Computed values

According to r²SCAN+SOC, YMnFeP2 (I-4m2) has a magnetic anisotropy energy density of 0.043 MJ/m³ and a magnetocrystalline energy of 0.0099 meV per magnetic atom.

At the r²SCAN+rVV10 and r²SCAN level, Ca3MgTe4 (Cmmm) shows a hole polaron effective mass of 0.76 m_e.

At the r²SCAN+rVV10 level, W2C(111) on SiO2(001) [P41212] (remark: this method failed a lab check: work of separation) shows a work of separation of 1.80 J m⁻².

According to r²SCAN+SOC, Sr2Cu2ZnO2S2 (I4/mmm) has a Seebeck coefficient S (undoped, DOS scattering, 600 K) of -1025 uV/K.

According to r²SCAN+SOC, CrMn6Co5 (Cmmm) has a magnetic anisotropy energy density of 0.053 MJ/m³, a magnetocrystalline energy of 0.0039 meV per magnetic atom, an anisotropy field of 0.077 T, a hardness parameter κ of 0.15 and a theoretical limit of the magnetic energy product (BH)_max of 102 kJ/m³.

According to r²SCAN+rVV10 with HSE06 band edges, a ZrSi(001) contact to rhombohedral GeTe(11-20) (remark: this method failed a lab check: a barrier's change between two metals on one substrate) has a Schottky barrier height for holes of -0.04 eV.

At the HSE06+SOC level, Ba3AsN (C2/m) shows an intrinsic conductivity normalised by the relaxation time τ at 900 K of 0.00033 ×10¹⁸ per Ω m s.

At the r²SCAN+SOC level, Ni2Pd8Ag (C2/m) shows an orbital magnetic moment of nickel with spins along [0.17 0 1] of 0.077 μ_B.

According to r²SCAN+SOC, CrCo2ZnC (P4/mmm) has a m_orb(Zn) for M ∥ a of -0.002 μ_B.

According to r²SCAN+rVV10, Au-197 Mossbauer data on AuSnSe2 (R-3m) has a Mössbauer quadrupole splitting of gold of -4.22 mm/s, an electric field gradient (EFG) Vzz at gold nuclei of -39.8 ×10²¹ V/m² and an electric field gradient asymmetry η at the gold nucleus of 0.00.

According to r²SCAN, Fe4NiPt4 (I4/mmm) has an electric field gradient (EFG) Vzz at platinum nuclei of -5.10 ×10²¹ V/m² and an electric field gradient asymmetry η at the platinum nucleus of 0.72.

At the r²SCAN level, SrRuIrB2 (I-4m2) shows an electric field gradient (EFG) Vzz at iridium nuclei of 41.2 ×10²¹ V/m², an electric field gradient asymmetry η at the iridium nucleus of 0.00, an absolute value of eQV_zz/h at the iridium nucleus of 813 MHz and a maximum iridium nuclear quadrupole resonance (NQR) frequency of 406 MHz.

At the r²SCAN level, YRhTeO6 (P-31c) shows an effective mass of the electron polaron of 18 m_e.

At the r²SCAN+rVV10 level, SiC2N6H12F6 (C2/m) shows an rms vibrational amplitude of silicon along a single axis at T = 298 K of 0.136 angstrom, an rms vibrational amplitude of carbon along a single axis at T = 298 K of 0.146 angstrom, an rms vibrational amplitude of nitrogen along a single axis at T = 298 K of 0.170 angstrom, an rms vibrational amplitude of hydrogen along a single axis at T = 298 K of 0.209 angstrom and an rms vibrational amplitude of fluorine along a single axis at T = 298 K of 0.172 angstrom.

According to r²SCAN+rVV10, the 197Au Mössbauer spectrum of C14H8AuFeN7 (C2/m) has a Mössbauer quadrupole splitting of gold of -9.88 mm/s, an electric field gradient (EFG) Vzz at gold nuclei of -93.1 ×10²¹ V/m² and an electric field gradient asymmetry η at the gold nucleus of 0.06.

According to HSE06+SOC, the junction between Ga0.8125In0.1875N and Al0.9375In0.0625N, (0001) orientation, at the in-plane lattice constant of GaN (remark: this method failed a lab check: barrier for holes) has a VBO (first layer − the second layer) of 0.680 eV.

At the r²SCAN with HSE06 band edges level, F at the O position in TiGeO4 (Cmmm) (Wyckoff position 4h (0.2, 0, 0.5), at the chemical potential limit most favourable to the defect) (remark: further charges may be stable) shows a defect formation energy at the valence band maximum (q = 0) of 0.30 eV.

According to r²SCAN, Cu2IrGa (P4/mmm) has an electric field gradient (EFG) Vzz at iridium nuclei of -18.2 ×10²¹ V/m² and an electric field gradient asymmetry η at the iridium nucleus of 0.00.

At the r²SCAN level, KY2OsO6 (P21/c) shows an electric field gradient (EFG) Vzz at osmium nuclei of -20.8 ×10²¹ V/m², an electric field gradient asymmetry η at the osmium nucleus of 0.50, an absolute value of eQV_zz/h at the osmium nucleus of 433 MHz and a maximum osmium nuclear quadrupole resonance (NQR) frequency of 225 MHz.

According to r²SCAN+rVV10 with HSE06 band edges, the NaErS2(0001)/CaMg2Bi2(0001) heterojunction (remark: 4f levels left out; this method missed its lab check) has a CBO (film − the substrate) of -0.29 eV.

At the r²SCAN level, UOs4B4 (I41/acd) shows an electric field gradient (EFG) Vzz at osmium nuclei of 11.3 ×10²¹ V/m², an electric field gradient asymmetry η at the osmium nucleus of 0.49, an absolute value of eQV_zz/h at the osmium nucleus of 236 MHz, a maximum osmium nuclear quadrupole resonance (NQR) frequency of 123 MHz and an electric field gradient asymmetry η at the boron nucleus of 0.37.

According to r²SCAN, Hf3Mn2Ir (P4/mmm) has an elastic shear modulus of 57.1 GPa, a tensile modulus of 155 GPa and a universal anisotropy index A^U of 0.49.

According to r²SCAN, K3NaHg2F9 (P-3m1) has an electric field gradient (EFG) Vzz at mercury nuclei of 0.97 ×10²¹ V/m² and an electric field gradient asymmetry η at the mercury nucleus of 0.00.

At the r²SCAN level, Hf3Ni2IrGa3 (P-62m) shows an electric field gradient (EFG) Vzz at hafnium nuclei of -3.44 ×10²¹ V/m².

At the r²SCAN+rVV10 level, AgInS2(101) on ZnSnAs2(101), coincidence cell 2 shows an interface dipole energy of 0.79 eV.

According to r²SCAN+SOC, holes in CaNb2O3(PO4)2 (C2/c) (remark: The holes are so heavy that they may hop rather than move in bands, which the calculation assumes) has a maximum S²σ/τ at 600 K of 7.7 ×10¹⁰ W/(m K² s) and a maximum S²σ/τ at 900 K of 9.7 ×10¹⁰ W/(m K² s).

At the r²SCAN shifted to the HSE06 gap level, NaLiCe2S4 (Imma) shows a calculated absorption onset energy minus bandgap of 0.16 eV, a direct absorption onset at α = 10 μm⁻¹ of 5.14 eV, an optical absorption coefficient for vertical transitions at a wavelength of 589 nm of 0.00 per μm and an ideal solar conversion efficiency of a 0.5 micron thick PV cell without phonon-assisted absorption of 9.3 %.

At the r²SCAN+rVV10 with HSE06 band edges level, monolayer PbI2 on W(100) (remark: the sheet didn't stay whole; this method failed a lab check: a barrier's change between two contacts, against spectra) shows a Schottky barrier height for electrons of 1.146 eV.

According to r²SCAN, the 197Au Mössbauer spectrum of Ca3Au2Zn9 (Immm) has a Mössbauer quadrupole splitting of gold of 2.56 mm/s, an electric field gradient (EFG) Vzz at gold nuclei of 22.9 ×10²¹ V/m² and an electric field gradient asymmetry η at the gold nucleus of 0.57.

According to r²SCAN+SOC, MoFe2B4 (Immm) has a magnetic anisotropy energy density of 0.066 MJ/m³ and a magnetocrystalline energy of 0.012 meV per magnetic atom.

At the r²SCAN with HSE06 band edges level, Zr on Sr's site in SrZr(PO4)2 (P-1) (remark: further charges may be stable) shows an unpaired electron count at charge 0 of 2.

At the r²SCAN level, La6CoIrPt2 (R3) shows an absolute value of eQV_zz/h at the iridium nucleus of 4.96 MHz and a maximum iridium nuclear quadrupole resonance (NQR) frequency of 2.48 MHz.